At the r2SCAN meta-GGA level, Zr₃IrN in #63 shows a theoretical density of 9.41 g/cm³, a formation energy ΔEcp relative to the most competing phases of -16 meV/atom, an energy of cohesion of 7.07 eV/atom and an electronic density of states at the Fermi level N(EF) of 0.50 per eV per atom.
According to r2SCAN+rVV10, rhombohedral Sb₂TeSe₂ (0001) with a cubic GeTe (100) overlayer, coincidence cell 2 has a work of separation of 0.334 J/m² and a shortest nearest-neighbour distance across the interface of 3.52 Å.
According to r2SCAN+rVV10, P-6m2 WC(10-10) on P42/mnm TiO2(100) has a shortest nearest-neighbour distance across the interface of 2.15 Å and an interface dipole potential of -0.557 eV.
At the r2SCAN+rVV10 with HSE06 band edges level, R-3c IrF3(10-14) on Pm-3m Ca3BiN(110), fit 2 shows a valence-band offset (IrF₃ minus Ca₃BiN) of -1.04 eV and a conduction-band offset (IrF₃ minus Ca₃BiN) of 1.48 eV.
According to r2SCAN+rVV10 with HSE06 band edges, P42/mnm FeF2(110) on Pmn21 Cu2HgSiS4(110) has a valence-band offset (FeF₂ minus Cu₂HgSiS₄) of -0.336 eV and a conduction-band offset (FeF₂ minus Cu₂HgSiS₄) of 1.73 eV.
According to r2SCAN+rVV10, orthorhombic NdBO₃ (101) with a cubic Ni (100) overlayer (remark: this method failed a lab check: work of separation) has a work of separation of 1.36 J/m².
According to r2SCAN+rVV10, ML HfS₂ on an Al (110) electrode has a rigid work of separation of 0.737 J/m², an interlayer spacing at the contact of 2.39 Å, a work function Φ of the contact of 4.12 eV and a sheet-induced vacuum level shift of 0.919 eV.
According to r2SCAN with HSE06 band edges, the Ca/InP (001) interface (remark: this method failed a lab check: a barrier's change between two contacts on one III–V crystal; this method failed a lab check: a barrier's change between two nitrides or other such compounds on Si or Ge) has a Schottky barrier to the conduction band of -0.191 eV and a Schottky barrier to the valence band of 1.53 eV.
At the r2SCAN+rVV10 level, I4/mcm Ni2B(110) on P63/mmc Ru(0001) shows a work of separation of 4.52 J/m², a shortest nearest-neighbour distance across the interface of 2.37 Å and a work function of Ni₂B minus that of Ru of -0.391 eV.
At the r2SCAN+rVV10 level, trigonal B₂O₃ (01-11) with a cubic HoTe (100) overlayer (remark: this method failed a lab check: work of separation) shows a work of separation of 0.538 J/m².
According to r2SCAN+rVV10, cubic ZrO₂ (110) with a cubic Cr (110) overlayer has a shortest nearest-neighbour distance across the interface of 2.00 Å and an interface dipole potential of 2.53 eV.
At the r2SCAN+rVV10 with HSE06 band edges level, ML WS₂ on a CoSi₂ (111) electrode (remark: this method failed a lab check: a barrier's change between two contacts, against spectra) shows a Schottky barrier to the conduction band of 1.29 eV and a Schottky barrier to the valence band of 0.781 eV.